First-principles data

hydroxylated monoclinic HfO2 (-111) facet with 2.3 terminal OH and 2.3 μ-OH groups per nm², Hf atom (in C8H18HfO2; bonded to 2 O, and to 3 O of the surface) of the adsorbed product of the step O-H* + O-Hf(OtBu)3* → (O)2Hf(OtBu)2* + tBuOH (earlier: Hf(OtBu)4 binds at O-H and loses OtBu as tBuOH), coverage 0.76 per nm²
functional: HSE06 ΔSCF on r2SCAN+rVV10 geometries
remark: not checked against measurements; the product may have lower forms; less sure for a transition metal in a compound
core-level Hf 4f7/2 binding-energy shift (relative to Hf bonded to 4 O in gaseous Hf(OtBu)4): -0.09 eV